First-principles data

interstitial O at the IrAl(110)/Ta-terminated WC-type TaN(0001) interface, one solute atom per 1.14 nm², matched at 9:16 surface cells, rotated by 5.9°, TaN strained by -0.4% and -4.2% / PBEsol (remark: not checked against measurements; an idealized interface, with no sites tried inside the TaN) / E<sub>seg</sub> at the most stable site, relative to a bulk IrAl interstitial site (negative = bound): -3.36 eV
H interstitial at the Σ5 (310)[001] symmetric tilt grain boundary in CsCl-type IrAl, one solute atom per 0.85 nm² / r2SCAN (remark: not checked against measurements) / E<sub>seg</sub> at the most stable site, relative to a bulk IrAl interstitial site (negative = bound): -1.62 eV
interstitial C at the metastable form of the coincidence interface of IrAl(110) with O-terminated α-quartz SiO2(0001), one solute atom per 1.27 nm², matched at 10:6 surface cells, rotated by 0°, SiO2 strained by 1.4% and -0.6% / PBEsol (remark: not checked against measurements; an idealized interface, with no sites tried inside the SiO2; the partner has distorted; the clean interface may be only metastable) / E<sub>seg</sub> at the most stable site, relative to a bulk IrAl interstitial site (negative = bound): -4.76 eV